First-principles data

r2SCAN gives SrAg(CO3)2 [C2/c] (remark: has imaginary modes; may be too low, without LO-TO splitting) a highest phonon frequency of 1552 cm-1.
r2SCAN+rVV10 gives ordered AlSb0.25As0.75 [#215] a highest phonon frequency of 395 cm-1, a mean phonon frequency of 229 cm-1, a Debye temperature of the mean phonon frequency of 438 K, a widest phonon gap of 102 cm-1, a zero point energy of 42.5 meV/atom and an isochoric specific heat at 298 K of 0.390 J/(g K).